Formula  Space group  System  Theory  Remark  Result
gas-phase dissociative electron attachment e⁻ + InMe3(NCMe) → InMe3⁻ + MeCN  -  NCMe: acetonitrile  CCSD(T)//ωB97X-D3(BJ)  not checked against measurements  minimum energy thermochemically required for the reaction at 0 K 0.20 eV
monoclinic hafnium oxide  -  defect pair of a Zr-for-Hf substitution and a Sc-for-Hf substitution, charge 0, spin 1/2, about C1 symmetry, nucleus: O with 3 Hf at 2.04 to 2.18 Å, 2.71 Å from the atom with the most spin  DD-PBE0 on HSE06 geometries  the sign means little, as η is near 1  ¹⁷O quadrupole coupling constant -1.46 MHz
amorphous Ga2O3  -  Ga atom (neighbours O at 1.86, 1.89 and 1.92 Å; nearest metal Ga at 2.82 Å; 3.09 Å from the defect) with the most spin in its sphere at an O vacancy holding one H (charge 0; as H on metal; the missing O was bonded to 3 Ga; nearest metals Ga at 1.8 Å, Ga at 2.3 Å, Ga at 2.8 Å, Ga at 3.1 Å and Ga at 3.6 Å)  DFT-r2SCAN  a learned potential made the glass; this form is never the stable one in HSE06  local s spin magnetization inside the PAW sphere 0.188 electrons; p-electron spin moment of the atom within its PAW sphere 0.115 electrons; d-orbital spin population in the atom's PAW sphere 0.005 electrons
bixbyite In2O3  Ia-3  Mg on In's site next to interstitial F, charge -1, spin 1/2, on the In site with 6 O at a mean 2.18 Å, about C1 symmetry, nucleus: Mg with 6 O at 2.01 to 2.20 Å, part of the defect, 2.01 Å from the atom with the most spin  PBEsol on HSE06 geometries  a lower, rearranged state exists  C<sub>Q</sub>(²⁵Mg) -8.17 MHz; integrated spin magnetization in the atom's Voronoi volume -0.004 electrons
monoclinic zirconia  P2<sub>1</sub>/c  defect pair of a Ta-for-Zr substitution and a Mg-for-Zr substitution, charge -2, spin 1/2, about C1 symmetry, nucleus: Zr with 7 O at 1.98 to 2.37 Å, 3.87 Å from the atom with the most spin  r2SCAN on HSE06 geometries  not checked against measurements  ⁹¹Zr quadrupole coupling constant C<sub>Q</sub> -31.5 MHz
bilayer of GaSe-type GaInS2 (S-Ga-In-S from the bottom) on PtSe2 in AbC CbbC stacking  -  stacking written from the bottom layer up, anion sites capitalized, lattice mismatch fully accommodated by strain  rev-vdW-DF2  not checked against measurements; sensitive to the choice of valence shells  energy relative to AbC AccA stacking 84.15 meV per unit cell; interlayer distance between facing atomic planes 3.756 Å
hexagonal SiC (4H, P6₃mc) containing 7.6×10²⁰ Mg atoms/cm³ in place of 1.56% of the C atoms  -  dopants neutral and periodically repeated, site with 4 Si nearest neighbours (hexagonal), cell held at the undoped r2SCAN lattice, Wyckoff site symmetry m, SOC off  LAK on r2SCAN geometries  not checked against measurements; another form is close in energy, and other methods may prefer it  calculated mean energy of the third-lowest minority-spin impurity band in the gap (above the valence band edge) 2.80 eV; calculated bottom of the third-lowest minority-spin impurity band in the gap (above the valence band edge) 2.65 eV; calculated top of the third-lowest minority-spin impurity band in the gap (above the valence band edge) 3.00 eV; filling of the third-lowest minority-spin impurity band in the gap 0.0 %; share on Mg of the third-lowest minority-spin impurity band in the gap 9 %; share on Mg's neighbors of the third-lowest minority-spin impurity band in the gap 44 %
amorphous InGaO_x (In/Ga = 1/2)  -  O atom (bonded to 1 In and 2 Ga; 3.24 Å from the defect) at an O vacancy (charge 0; the missing O was bonded to 1 In and 2 Ga; nearest metals Ga at 1.7 Å, In at 1.8 Å, Ga at 2.4 Å, Ga at 3.4 Å and Ga at 3.4 Å)  DFT-r2SCAN  not checked against measurements; a learned potential made the glass; it may ionize in a larger cell; with the core hole its sign may differ  initial-state O 1s core-level binding energy shift relative to the O average in the defect-free film 0.11 eV; O 1s binding energy shift without final-state effects, relative to the same atom in the absence of the defect 0.04 eV
amorphous InZnO_x (In/Zn = 1/2)  -  Zn atom (bonded to 4 O at 1.94 to 2.07 Å), undefected host, quenched structure no. 7  r2SCAN with semicore states  such values missed their lab check; a learned potential made the glass  C_Q(⁶⁷Zn) 13.1 MHz
4H-silicon carbide  P6<sub>3</sub>mc  defect pair of a F-for-C substitution and an Al-for-Si substitution, 4H polytype, charge +1, spin 1/2, on the hexagonal site of Si and the quasi-cubic site of C, about Cs symmetry, nucleus: Al with 3 C at 1.93 to 1.95 Å and 1 F at 1.95 Å, part of the defect, 3.43 Å from the atom with the most spin  PBEsol on HSE06 geometries  this charge is never the stable one  e²qQ/h of ²⁷Al 26.2 MHz; integrated spin magnetization in the atom's Voronoi volume 0.026 electrons
isolated Mg adatom on Pd(111)  -  -  transition-state theory on PBEsol  the same calculation in r2SCAN+rVV10 missed its lab check on barriers  per-path rate constant for hopping in the lowest-barrier direction at 25 °C 1e+11 s⁻¹
Si<sub>4</sub>O<sub>5</sub>N<sub>2</sub> layer on the (001) surface of silicon  -  Si atom (bonded to 4 Si at 2.34 to 2.37 Å; 2.6 Å from the defect's centre; 7.5 Å into the Si from the other interface) at interstitial H (charge -1; 7.9 Å into the Si from the interface) in a stack  PBEsol ΔSCF on HSE06 geometries  atoms' shifts narrowly missed their lab check; one small model of the interface; the frozen core made Si's shifts 12% too large in test molecules  silicon 2p core-electron binding energy relative to its average inside the Si with the defect absent -0.48 eV; Si 2p ΔBE (initial-state part, ref. mean BE inside the Si without the defect) -0.44 eV; Si 2p XPS shift, screening part (ref. average peak position inside defect-free silicon) -0.04 eV
an extra Zn atom in hydrogenated amorphous silicon, with 10% H  -  charge +2, Fermi level at mid-gap, mean over cells' lowest sites  HSE06 on r2SCAN geometries  not checked against measurements; a learned potential made the glass; charge or spin leaves the guest in some cells; an electronic state is unsure; the glass settled further in some cells  solution energy relative to a free zinc atom -0.20 eV
ZrSi2  Cmcm  Ta on Si's site, the lowest of the inequivalent sites, rich limits set by the pure elements or spontaneous vacancies, ignoring other compounds  DFT-r2SCAN  not checked against measurements  Ta impurity formation energy in the Zr-rich limit, referenced to bulk Ta 0.81 eV; Ta impurity formation energy in the Si-rich limit, referenced to bulk Ta 1.60 eV
w-aluminum nitride  -  defect pair of a C-for-N substitution and a B-for-Al substitution, charge 0, spin 1/2, about C1 symmetry, nucleus: Al with 3 N at 1.87 to 1.90 Å and 1 C at 2.00 Å, 2.0 Å from the atom with the most spin  r2SCAN on HSE06 geometries  -  e²qQ/h of ²⁷Al 4.13 MHz; integrated spin magnetization in the atom's Voronoi volume 0.008 electrons
YAG (YAG)  -  Rh-for-Al substitution, Wyckoff 16a site, 6-fold coordinated by O, mean neighbour distance 1.92 Å  DD-RSH-CAM  -  minimum Rh–O interatomic distance in charge state 0 2.02 Å; off-center distance of the Rh dopant, charge state 0 0.00 Å; minimum Rh–O interatomic distance in charge state -1 2.08 Å; off-center distance of the Rh dopant, charge state -1 0.00 Å; minimum Rh–O interatomic distance in charge state -2 2.29 Å; off-center distance of the Rh dopant, charge state -2 0.01 Å
rearranged form of amorphous Al2O3 with F  -  one impact of a neutral 15 eV Ar atom, incident along the normal, aimed at a point 0.1 Å from the highest Al atom, on a line that passes 0.84 Å from F 1.3 Å above the top and 0.10 Å from Al at the top, slab at 0 K, depths below the host's highest atom, negative above it  r2SCAN molecular dynamics  one trajectory, not a mean; a learned potential made the glass  instantaneous separation r between the projectile and its nearest neighbour at 53.5 fs 2.05 Å; instantaneous separation r between the projectile and its nearest neighbour at 85.4 fs 2.66 Å; instantaneous separation r between the projectile and its nearest neighbour at 121.3 fs 2.60 Å; instantaneous separation r between the projectile and its nearest neighbour at 151.6 fs 3.12 Å; instantaneous separation r between the projectile and its nearest neighbour at 183.2 fs 3.66 Å
bilayer of boron phosphide on MoSSe (Se-Mo-S from the bottom) sliding from AbA Bc to AbA Ca stacking  -  stacking written from the bottom layer up, anion sites capitalized, lattice mismatch fully accommodated by strain  optB86b-vdW  not checked against measurements  a 3.218 Å
α-cristobalite SiO2(101) with 4.9 NH2 per nm²  -  band of the Si-N stretch of NH2 bonded to Hf and Si (2 modes per cell) at the reacting site after the step N-H* + HfCl4 → N-HfCl3* + HCl, 1.6 nm² cell  DFT-PBEsol  one of several forms of this termination; the product may have lower forms  ⟨d⟩ of the stretching bonds 1.748 Å
reaction Ni(CH2CHCH2)(Cp)* → Ni(cyclo[CCHCHCHCH])(CH2CHCH2)* + H* on Al/Ni-terminated NiAl(110) precovered with 0.6 Ni(Cp) per nm²  -  supercell area of 1.64 nm²  r2SCAN+rVV10//rev-vdW-DF2  the same calculation in rev-vdW-DF2 missed its lab check on clean surfaces' barriers; an adsorbate's ring lies on the surface, and has nearly left its metal; DFT didn't follow the whole path  reverse activation barrier from the separately adsorbed products 1.81 eV
amorphous indium gallium zinc oxide with an atomic ratio of In:Ga:Zn = 1:1:4  -  O atom (neighbours Ga at 1.83 Å (which has 4 O), Zn at 1.92 Å (4 O), In at 2.09 Å (6 O)), undefected host, quenched structure no. 6  LAK ΔSCF on r2SCAN geometries  not checked against measurements; a learned potential made the glass  O 1s BE shift vs. mean O BE of the defect-free film 0.42 eV
rock salt AlN with Mg on 12.5% of the cation sites and Hf on 12.5% of the cation sites  -  stress-free, one quasi-random Al36Mg6Hf6N48 cell  DFT (LDA)  the same calculation in r2SCAN+rVV10 missed its lab check  total energy relative to the wurtzite structure 47.0 meV per formula unit
amorphous indium gallium zinc oxide with an atomic ratio of In:Ga:Zn = 3:1:1  -  O atom (bonded to 4 In; 3.43 Å from the defect) at an O vacancy (charge +2; the missing O was bonded to 3 In; nearest metals In at 2.2 Å, In at 2.5 Å, In at 3.1 Å, Ga at 3.5 Å and In at 3.5 Å)  DFT-r2SCAN  not checked against measurements; a learned potential made the glass; without the cell's charged background, about 0.2 eV higher per unit of positive charge; with the core hole its sign may differ  initial-state O 1s core-level binding energy shift relative to the O average in the defect-free film 0.26 eV; O 1s binding energy shift without final-state effects, relative to the same atom in the absence of the defect 0.17 eV
F-terminated Si(110) (one F per surface Si atom)  -  etch step (*Si)(*SiF)2SiF + HCl(g) → (*Si)(*SiF)SiClF + *SiHF (HCl breaking the Si-Si chain bond), cell area 1.25 nm²  HSE06-D3(BJ)//r2SCAN+rVV10  not checked against measurements  adsorption energy E<sub>ads</sub> before reaction (negative = exothermic) -0.18 eV; product energy relative to the separated reactants 0.19 eV
adsorbed cyclo[CCH<sub>2</sub>CHCHCHCHCH<sub>2</sub>CH] on θ-phase CuAl<sub>2</sub>(101) with Al/Cu termination  -  -  rev-vdW-DF2  the surface itself rearranges  shortest adsorbate-to-substrate C–Al bond distance 2.04 Å; shortest adsorbate-to-substrate C–Cu bond distance 2.11 Å; largest C-C bond length inside the adsorbate 1.54 Å
one Br atom on unsupported pristine single-layer graphene  -  -  RPBE-D3(0) on r2SCAN+rVV10 geometries  r2SCAN+rVV10 missed the one such barrier measured; bonds of the sheet break open; the atom probably desorbs more easily than it passes; partly strain, at r2SCAN+rVV10's lattice constant  barrier to cross the sheet from the site where it first adsorbs 13.82 eV
F<sub>2</sub> on Si<sub>0.5</sub>Ge<sub>0.5</sub>(100) whose Si–Ge dimers carry OH on Si and H on Ge, alternating sides along the row  -  coverage 0.82 per nm², reacted: split into 2 × F (on Si), 1 F-F bond opened  RPBE-D3//r2SCAN+rVV10  not checked against measurements; one random arrangement of the alloy  reactive chemisorption energy, gas-phase reference (negative = exothermic) -7.26 eV
a single W adatom on Cu(100) with Zn in a quarter of its top layer  -  -  DFT-PBEsol  not checked against measurements; the adatom is metastable, as it's lower once it enters or rearranges the surface; functionals disagree on its spin; the added element's arrangement is assumed  lowest hopping diffusion barrier 0.954 eV; barrier for replacement of a surface-layer atom by the adatom (exchange process) 0.404 eV
RuO<sub>2</sub>(110) surface without adsorbates  -  reaction H2S → SH* + H* (dissociative adsorption), 1.18 nm² supercell  r2SCAN+rVV10  not checked against measurements; r2SCAN+rVV10's magnetism here may be an artefact  E<sub>ads</sub> before reaction (negative = bound) -1.39 eV; reaction energy from separated reactants to product -2.00 eV
interstitial Mo atom in a-SiOₓ (x = 1.75)  -  charge +3, Fermi level at the gap centre, ⟨lowest-energy site⟩ averaged over the simulation cells  r2SCAN+rVV10 on r2SCAN geometries  not checked against measurements; the glass is a bond-switching model  E<sub>sol</sub> vs. bulk Mo 10.02 eV; solution energy relative to a free molybdenum atom 4.03 eV
amorphous GaZnO_x (Ga/Zn = 2/1)  -  Ga atom (bonded to 4 O; 3.12 Å from the defect) at interstitial H (charge -1; as a hydroxyl; nearest metals Ga at 2.4 Å, Ga at 2.6 Å, Ga at 2.9 Å, Zn at 3.0 Å and Ga at 3.1 Å)  LAK on r2SCAN geometries  such values missed their lab check; a learned potential made the glass; metals trap two of the electrons; the sign means little, as η is near 1  C_Q(⁷¹Ga) 15.6 MHz
amorphous indium tungsten oxide (In:W = 5:1 in atomic ratio) with interstitial hydrogen  -  simulation cell of 165 atoms, sample ID 6, Fermi level at the conduction band bottom, energies vs. ½H<sub>2</sub>  HSE06 (relaxed in HSE06)  a learned potential made the glass; the activation energy is too high, to judge by measurements on In-Ga-Zn oxides  E<sub>f</sub> + E<sub>m</sub> (lowest formation energy, long-range migration barrier), q = +1 0.60 eV